monoclinic HoPmO$_2$Te (space group P2$_1$/m, no. 11) was studied in r²SCAN shifted to the HSE06 gap (remark: 4f levels left out), where its computed offset of the absorption onset above the band gap equals 0.75 eV, its photon energy at which the direct absorption coefficient reaches 10 μm⁻¹ equals 3.84 eV, its coefficient of direct absorption for 589 nm light equals 0.00 per μm and its ideal solar cell efficiency for a 0.5 μm thick absorber with direct absorption only equals 1.8 %.
Within r2SCAN, tetragonal GaInRh$_2$Fe$_2$Ti$_2$ (space group P$\bar{4}$m2, no. 115) is found to have a reflectance at 450 nm of 53 %, a reflectance at 550 nm of 49 %, a reflectance at 633 nm of 49 % and a reflectance at 650 nm of 50 %.
Within r2SCAN, YSc3Pt4 (space group P4/mmm) is found to have a 400–700 nm absorption cross section per volume of a sphere in water in the small-particle limit of 32 μm²/μm³ and a 700–1350 nm absorption cross section per volume of a sphere in water in the small-particle limit of 6.1 μm²/μm³.
CaCuGeO4·H2O (space group P21/c) was studied in r²SCAN+U, where its ⟨V$_{Bader}$⟩(Ca) equals 11.8 Å3, its ⟨V$_{Bader}$⟩(Cu) equals 13.3 Å3, its ⟨V$_{Bader}$⟩(Ge) equals 7.7 Å3, its ⟨V$_{Bader}$⟩(O) equals 15.1 Å3 and its ⟨V$_{Bader}$⟩(H) equals 1.5 Å3.
Within r2SCAN, La7PdPt4 (space group Cm) is found to have an enthalpy of formation of -0.99 eV atom⁻¹.
monoclinic CaSrSiO$_4$ (space group P2$_1$/m, no. 11) was studied in r²SCAN shifted to the HSE06 gap, where its refractive index n (λ → ∞) equals 1.69, its ε$_∞$ equals 2.87, its RI at 589 nm equals 1.71, its long-wavelength birefringence equals 0.035, its birefringence (λ = 589 nm) equals 0.036 and its Abbe's number equals 60.
Within r2SCAN, cubic SnNiMn (space group F$\bar{4}$3m, no. 216) is found to have an enthalpy of formation of -0.20 eV atom⁻¹.
Pu2TcIn (space group P4/mmm) was studied in r2SCAN, where its unscreened Drude plasma energy equals 3.46 eV, its lowest bare plasma energy over all polarisations equals 1.46 eV, its lowest bulk plasmon energy equals 11.95 eV, its LSPR quality factor −ε′/ε″ (λ = 633 nm) equals 0.27, its solar absorptance of an opaque sample equals 35 % and its light transmittance τ$_v$ of a 10 nm layer equals 19 %.
Within r2SCAN, monoclinic Mo$_6$V$_3$Ta$_2$ (space group C2/m, no. 12) is found to have a PDOS(E$_F$) of tantalum 5d orbitals per eV per atom of Ta of 0.54, a PDOS(E$_F$) of vanadium 3d orbitals per eV per atom of V of 0.80 and a PDOS(E$_F$) of molybdenum 4d orbitals per eV per atom of Mo of 0.36.
Within r2SCAN, Ni2Cu (space group P-3m1) is found to have a resistivity × MFP, worst axis of 6.83 ×10⁻¹⁶ Ω m² and a current spin polarisation P of 38 %.
Within r²SCAN+rVV10, monoclinic C$_3$H$_5$N$_9$O$_4$ (space group P2$_1$/m, no. 11) is found to have an electron effective mass m* of 22.00 m0.
monoclinic NbTe$_4$I (space group P2$_1$/c, no. 14) was studied in r²SCAN+rVV10, where its ⟨V$_{Bader}$⟩(Nb) equals 14.6 Å3, its ⟨V$_{Bader}$⟩(Te) equals 35.2 Å3 and its ⟨V$_{Bader}$⟩(I) equals 45.2 Å3.